Within DFT (LDA), rutile-type TiO2 with 2 substitutional Ga on the Ti sublattice and 1 vacancy on the O sublattice per 8-formula-unit cell (most stable arrangement found, (110)-oriented film, +2% in-plane biaxial strain, P1 symmetry, axes of the ideal rutile cell, a ≤ b, monodomain, clamped-cell response at 0 K) (remark: the same calculation in r2SCAN+rVV10 missed its lab check; for one orientation of the dopants; the cell is polar, so this may be a frozen ferroelectric's response; undoped rutile TiO2 comes out much too soft) is found to have a smallest eigenvalue of the static dielectric tensor of 41.8, a second-largest principal static dielectric constant of 56.2 and a static relative permittivity εr (maximum principal value) of 73.3.

perovskite BaTiO3 with 1 Ba vacancy and 1 O vacancy in 8 formula units (lowest arrangement found, stress-free, space group Cm, pseudocubic axes a ≤ b ≤ c, single domain at 0 K and fixed strain) was studied in DFT (LDA) (remark: the same calculation in r2SCAN+rVV10 missed its lab check; the cell is polar, so this may be a frozen ferroelectric's response), where its smallest eigenvalue of the static dielectric tensor equals 29.4, its second-largest principal static dielectric constant equals 142 and its static relative permittivity εr (maximum principal value) equals 153.

perovskite-type PbSnO3 (sp. gr. R3c, zero-stress lattice held fixed, one domain at 0 K, pseudocubic a, b, c from shortest to longest) was studied in DFT (PBEsol) (remark: not checked against measurements; the cell is polar, so this may be a frozen ferroelectric's response), where its smallest eigenvalue of the static dielectric tensor equals 45.0, its second-largest principal static dielectric constant equals 53.5 and its static relative permittivity εr (maximum principal value) equals 53.6.

perovskite-type PbTiO3 ((001) film at +3% biaxial strain, space group Amm2, pseudocubic axes a ≤ b, single domain at 0 K and fixed strain) was studied in DFT (LDA) (remark: the same calculation in r2SCAN+rVV10 missed its lab check; functionals give different space groups; the cell is polar, so this may be a frozen ferroelectric's response), where its smallest eigenvalue of the static dielectric tensor equals 26.1, its second-largest principal static dielectric constant equals 114 and its static relative permittivity εr (maximum principal value) equals 303.

Within r²SCAN+rVV10 with PBEsol's Born charges and ε∞, perovskite-type LaAlO3 (coherent (111) film at -2% biaxial strain, one C2/m domain, pseudocubic axes a, b, c from shortest to longest, 0 K, strain held constant) (remark: not checked against measurements; its symmetry isn't settled) is found to have a smallest eigenvalue of the static dielectric tensor of 21.8, a second-largest principal static dielectric constant of 22.7 and a static relative permittivity εr (maximum principal value) of 25.3.

Within DFT (PBEsol), rutile-type TiO2 with 2 substitutional Nd on the Ti sublattice and 1 vacancy on the O sublattice per 8-formula-unit cell (configuration: lowest energy found, geometry: stress-free, space group: P1, axes: ideal rutile with a ≤ b, single domain, 0 K, fixed strain) (remark: the same calculation in r2SCAN+rVV10 missed its lab check; the rutile cell is partly reconstructed; undoped rutile TiO2 comes out much too soft) is found to have a smallest eigenvalue of the static dielectric tensor of 12.3, a second-largest principal static dielectric constant of 31.6 and a static relative permittivity εr (maximum principal value) of 33.2.

Within r²SCAN+rVV10 with PBEsol's Born charges and ε∞, the 4-formula-unit SrTiO3 perovskite supercell with 1 Zr substituted for Ti ((111) film at +2% biaxial strain, space group P1, pseudocubic axes a ≤ b ≤ c, single domain at 0 K and fixed strain) (remark: this method missed its lab check; for one orientation of the dopants; the cell is polar, so this may be a frozen ferroelectric's response; omits the quantum motion that keeps real SrTiO3 non-polar) is found to have a smallest eigenvalue of the static dielectric tensor of 42.9, a second-largest principal static dielectric constant of 68.5 and a static relative permittivity εr (maximum principal value) of 81.9.

a (001)-oriented SrTiO3/BaTiO3 perovskite superlattice (1 and 3 cation planes in turn, stress-free, space group Cm, pseudocubic axes a ≤ b, single domain at 0 K and fixed strain) was studied in DFT (LDA) (remark: the same calculation in r2SCAN+rVV10 missed its lab check; functionals disagree over twofold along one direction; the cell is polar, so this may be a frozen ferroelectric's response; omits the quantum motion that keeps real SrTiO3 non-polar), where its smallest eigenvalue of the static dielectric tensor equals 80.6, its second-largest principal static dielectric constant equals 166 and its static relative permittivity εr (maximum principal value) equals 168.

perovskite-type CdSnO3 (Pnma cell relaxed at zero pressure then held fixed, pseudocubic frame with a ≤ b ≤ c, single-domain state at 0 K) was studied in r²SCAN+rVV10 with PBEsol's Born charges and ε∞, where its smallest eigenvalue of the static dielectric tensor equals 14.8, its second-largest principal static dielectric constant equals 15.6 and its static relative permittivity εr (maximum principal value) equals 44.1.

the 4-formula-unit SrTiO3 perovskite supercell with 1 Hf substituted for Ti ((001) film coherently strained to SrMoO3, space group P1, pseudocubic axes a ≤ b, single domain, 0 K, constant strain) was studied in r²SCAN+rVV10 with PBEsol's Born charges and ε∞ (remark: this method missed its lab check; for one orientation of the dopants; the cell is polar, so this may be a frozen ferroelectric's response; omits the quantum motion that keeps real SrTiO3 non-polar), where its smallest eigenvalue of the static dielectric tensor equals 52.6, its second-largest principal static dielectric constant equals 68.6 and its static relative permittivity εr (maximum principal value) equals 91.9.

the 4-formula-unit SrTiO3 perovskite supercell with 3 Ba substituted for Sr (lowest arrangement found, (111) film at +2% biaxial strain, space group Pm, pseudocubic axes a ≤ b ≤ c, single domain at 0 K and fixed strain) was studied in DFT (PBEsol) (remark: the same calculation in r2SCAN+rVV10 missed its lab check; for one orientation of the dopants; the cell is polar, so this may be a frozen ferroelectric's response; omits the quantum motion that keeps real SrTiO3 non-polar), where its smallest eigenvalue of the static dielectric tensor equals 28.5, its second-largest principal static dielectric constant equals 49.5 and its static relative permittivity εr (maximum principal value) equals 64.5.

Within DFT (LDA), perovskite-phase SrTiO3 with La occupying 4 of the Sr sites and Sc occupying 4 of the Ti sites in 8 formula units (monodomain at 0 K and constant strain, one unstressed quasi-random configuration, SG P1, pseudocubic lattice parameters a ≤ b ≤ c) (remark: the same calculation in r2SCAN+rVV10 missed its lab check; the cell is polar, so this may be a frozen ferroelectric's response; omits the quantum motion that keeps real SrTiO3 non-polar) is found to have a smallest eigenvalue of the static dielectric tensor of 50.0, a second-largest principal static dielectric constant of 54.4 and a static relative permittivity εr (maximum principal value) of 71.5.

Within DFT (LDA), rutile-type TiO2 with 2 substitutional Al on the Ti sublattice and 1 vacancy on the O sublattice per 8-formula-unit cell (lowest arrangement found, (110) film strained 50% of the way to the lattice of SnO2, space group Cm, the ideal rutile cell's axes a ≤ b, single domain at 0 K and fixed strain) (remark: the same calculation in r2SCAN+rVV10 missed its lab check; functionals disagree on whether it's polar; the cell is polar, so this may be a frozen ferroelectric's response; undoped rutile TiO2 comes out much too soft) is found to have a smallest eigenvalue of the static dielectric tensor of 32.3, a second-largest principal static dielectric constant of 70.7 and a static relative permittivity εr (maximum principal value) of 108.

rutile TiO2 ((110) film clamped to the lattice of WO2, space group Imma, the ideal rutile cell's axes a ≤ b, single domain at 0 K and fixed strain) was studied in DFT (LDA) (remark: the same calculation in r2SCAN+rVV10 missed its lab check; undoped rutile TiO2 comes out much too soft), where its smallest eigenvalue of the static dielectric tensor equals 31.0, its second-largest principal static dielectric constant equals 58.1 and its static relative permittivity εr (maximum principal value) equals 83.6.

the 8-formula-unit SrTiO3 perovskite supercell with 2 Sn substituted for Ti (one quasi-random cell, stress-free, space group Cc, pseudocubic axes a ≤ b ≤ c, single domain at 0 K and fixed strain) was studied in DFT (PBEsol) (remark: the same calculation in r2SCAN+rVV10 missed its lab check; a very soft mode makes the permittivity uncertain along one axis; functionals disagree over twofold along one direction; the cell is polar, so this may be a frozen ferroelectric's response; omits the quantum motion that keeps real SrTiO3 non-polar), where its smallest eigenvalue of the static dielectric tensor equals 61.2, its second-largest principal static dielectric constant equals 227 and its static relative permittivity εr (maximum principal value) equals 454.

rutile TiO2 with 1 Si for Ti in 8 formula units ((110) film clamped to the lattice of SnO2, space group P1, the ideal rutile cell's axes a ≤ b, single domain at 0 K and fixed strain) was studied in DFT (PBEsol) (remark: the same calculation in r2SCAN+rVV10 missed its lab check; for one orientation of the dopants; the cell is polar, so this may be a frozen ferroelectric's response; undoped rutile TiO2 comes out much too soft), where its smallest eigenvalue of the static dielectric tensor equals 31.2, its second-largest principal static dielectric constant equals 44.6 and its static relative permittivity εr (maximum principal value) equals 49.7.

the 8-formula-unit CaTiO3 perovskite supercell with 6 Hf substituted for Ti (monodomain at 0 K and constant strain, one unstressed quasi-random configuration, SG P1, pseudocubic lattice parameters a ≤ b ≤ c) was studied in r²SCAN+rVV10 with PBEsol's Born charges and ε∞ (remark: this method missed its lab check; the cell is polar, so this may be a frozen ferroelectric's response; r2SCAN+rVV10 overestimates undoped CaTiO3's permittivity), where its smallest eigenvalue of the static dielectric tensor equals 24.3, its second-largest principal static dielectric constant equals 33.5 and its static relative permittivity εr (maximum principal value) equals 48.2.

perovskite-type CaTiO3 ((001) epilayer with +1% strain along both in-plane directions, space group P1, referred to pseudocubic axes a ≤ b, monodomain, constant strain, 0 K) was studied in DFT (PBEsol) (remark: the same calculation in r2SCAN+rVV10 missed its lab check; functionals disagree on how polar it is; the cell is polar, so this may be a frozen ferroelectric's response; r2SCAN+rVV10 overestimates undoped CaTiO3's permittivity), where its smallest eigenvalue of the static dielectric tensor equals 121, its second-largest principal static dielectric constant equals 166 and its static relative permittivity εr (maximum principal value) equals 273.

perovskite-phase SrTiO3 with Y occupying 4 of the Sr sites and Al occupying 4 of the Ti sites in 8 formula units (monodomain at 0 K and constant strain, one unstressed quasi-random configuration, SG P1, pseudocubic lattice parameters a ≤ b ≤ c) was studied in DFT (LDA) (remark: the same calculation in r2SCAN+rVV10 missed its lab check; the cell is polar, so this may be a frozen ferroelectric's response; omits the quantum motion that keeps real SrTiO3 non-polar), where its smallest eigenvalue of the static dielectric tensor equals 37.3, its second-largest principal static dielectric constant equals 38.2 and its static relative permittivity εr (maximum principal value) equals 43.2.

rutile-type TiO2 with 2 substitutional Al on the Ti sublattice and 1 vacancy on the O sublattice per 8-formula-unit cell (single quasi-random configuration, monoclinic Cm, ideal rutile axes a ≤ b, monodomain at 0 K, cell clamped at its zero-stress dimensions) was studied in DFT (PBEsol) (remark: the same calculation in r2SCAN+rVV10 missed its lab check; undoped rutile TiO2 comes out much too soft), where its smallest eigenvalue of the static dielectric tensor equals 31.9, its second-largest principal static dielectric constant equals 42.8 and its static relative permittivity εr (maximum principal value) equals 58.7.

perovskite-type BaSnO3 ((110) film at +2% biaxial strain, space group Ibam, pseudocubic axes a ≤ b, single domain at 0 K and fixed strain) was studied in DFT (PBEsol) (remark: not checked against measurements; its symmetry isn't settled; the gap is narrow, which makes responses unsure), where its smallest eigenvalue of the static dielectric tensor equals 20.5, its second-largest principal static dielectric constant equals 24.6 and its static relative permittivity εr (maximum principal value) equals 24.6.

perovskite LaLuO3 (stress-free, space group Pnma, pseudocubic axes a ≤ b ≤ c, single domain at 0 K and fixed strain) was studied in r²SCAN+rVV10 with PBEsol's Born charges and ε∞, where its smallest eigenvalue of the static dielectric tensor equals 25.9, its second-largest principal static dielectric constant equals 29.0 and its static relative permittivity εr (maximum principal value) equals 32.4.

Within r²SCAN+rVV10 with PBEsol's Born charges and ε∞, perovskite-type SrTiO3 (coherent (111) film at -0.5% biaxial strain, one P-1 domain, pseudocubic axes a, b, c from shortest to longest, 0 K, strain held constant) (remark: this method missed its lab check; a very soft mode makes the permittivity uncertain normal to the film; functionals disagree over twofold along one direction; functionals disagree on whether it's polar; its symmetry isn't settled; omits the quantum motion that keeps real SrTiO3 non-polar) is found to have a smallest eigenvalue of the static dielectric tensor of 2370, a second-largest principal static dielectric constant of 2490 and a lower bound on the highest principal static permittivity of 2400.

Within r²SCAN+rVV10 with PBEsol's Born charges and ε∞, the 8-formula-unit SrTiO3 perovskite supercell with 4 Ba substituted for Sr (one quasi-random cell, (001) film at +2% biaxial strain, space group Ama2, pseudocubic axes a ≤ b, single domain at 0 K and fixed strain) (remark: this method missed its lab check; for one orientation of the dopants; the cell is polar, so this may be a frozen ferroelectric's response; omits the quantum motion that keeps real SrTiO3 non-polar) is found to have a smallest eigenvalue of the static dielectric tensor of 28.4, a second-largest principal static dielectric constant of 52.5 and a static relative permittivity εr (maximum principal value) of 108.